Calculated properties

Mg₄NiCu [P4/mcc] | r2SCAN meta-GGA | bare conduction-electron plasma energy Ep 5.84 eV | minimum unscreened plasma energy over polarizations 5.20 eV | energy of the lowest plasmon mode 11.00 eV | localized surface plasmon resonance quality factor −ε1/ε2 at 633 nm 0.92 | solar absorptance at zero transmittance 23 % | daylight transmission at 10 nm thickness 25 %
RbGeVI6 [P312] | r2SCAN+U+rVV10 | me* (DOS) 8.1 mₑ | 300 K effective density of conduction-band states NC 5.8e+20 cm⁻³ | gap to the next-higher conduction band in the same spin channel 1.21 eV | energy separation to the opposite-spin conduction band minimum 1.58 eV | effective hole mass 2.2 mₑ | hole density-of-states effective mass 2.1 mₑ
Sr2MnScO6 [Fm-3m] | r2SCAN+U | incompressibility 163 GPa
TaNi₆Zn₅ [Cmmm] | r2SCAN meta-GGA | ΔEf -0.24 eV per atom
Cs2Na2IrO4 [C2/m] | r2SCAN meta-GGA | stiffness coefficient c44 6.1 GPa | stiffness coefficient c55 23.8 GPa | stiffness coefficient c66 5.2 GPa | stiffness coefficient c15 6.8 GPa | stiffness coefficient c25 -4.4 GPa | stiffness coefficient c35 -0.6 GPa
Mo₂TeSe₂S [P3m1] | r2SCAN+rVV10 | incompressibility 50 GPa
Ba2Ag4GeSb3 [P-4m2] | r2SCAN+rVV10 | real permittivity ε′ at 633 nm 5.8 | absorptive part ε2 of the complex permittivity for 633 nm light 8.6
Y₄PdPt₃ [Pmm2] | r2SCAN meta-GGA | imaginary dielectric function ε2 (interband only) at 0.5 eV 29 | imaginary dielectric function ε2 (interband only) at 0.75 eV 32 | imaginary dielectric function ε2 (interband only) at 1 eV 22 | imaginary dielectric function ε2 (interband only) at 1.25 eV 20 | imaginary dielectric function ε2 (interband only) at 1.5 eV 16 | imaginary dielectric function ε2 (interband only) at 2 eV 12
BaCa₂YPd [P4/mmm] | r2SCAN meta-GGA | ΔEf -0.28 eV per atom
C₁₆H₁₈Cl₂N₂Pd [P1̄] | r2SCAN+rVV10 | E_hull 185 meV atom⁻¹ | cohesive energy of the solid 4.78 eV per atom | ρ_calc 1.77 g/cm³
NbPd₂Au₆ [C2/m] | r2SCAN meta-GGA | imaginary dielectric function ε2 (interband only) at 3 eV 15 | imaginary dielectric function ε2 (interband only) at 5 eV 6.3
Pu3PbH [Pm-3m] | r2SCAN meta-GGA | Pu 6d PDOS at EF (states/eV/Pu atom) 0.22 | Pu 5f PDOS at EF (states/eV/Pu atom) 3.74 | Pb 6s PDOS at EF (states/eV/Pb atom) 0.010 | Pb 6p PDOS at EF (states/eV/Pb atom) 0.11 | H 1s PDOS at EF (states/eV/H atom) 0.002